Compound	Case	Method	Remark	Core-level C 1s binding energy (from the vacuum level of the adsorbate-free surface, calibrated to one measured line) [eV]
α-cristobalite SiO2(101) surface with 4.9 single silanol groups per nm²	C atom (in C9H17HfN2O3; bonded to H, O and 2 C; one of 2 alike) of the adsorbed product of the step O-Hf(C5H5)(NMe2)2* + O3 → O-Hf(NMe2)2(C5H5O3)* (earlier: HfCp(NMe2)3 binds at O-H and loses NMe2 as HNMe2), coverage 0.61 per nm²	HSE06 ΔSCF on r²SCAN+rVV10 geometries	its lab check passed, but had no case like this; the product may have lower forms	291.70